{"formula": "clean (111) surface of copper", "case": "surface Cu atom (bonded to 9 Cu, and to S of the adsorbate; 0.1 Å above the adsorbate-free surface's top heavy atom; one of 2 alike) beside intact adsorbed Me2S2, adsorbate coverage of 1.14 per nm²", "xc": "r2SCAN ΔSCF on r2SCAN+rVV10 geometries", "remark": "its lab check passed, but had no case like this; at best metastable, as a reacted form is lower", "core-level Cu 2p3/2 binding energy (from the Fermi level, calibrated to one measured line) [eV]": 932.86, "core-level Cu 2p3/2 binding-energy shift (relative to the substrate's own line) [eV]": 0.06, "initial-state part of the Cu 2p3/2 shift (relative to the substrate's own line) [eV]": 0.12, "final-state (screening) part of the Cu 2p3/2 shift (relative to the substrate's own line) [eV]": -0.06}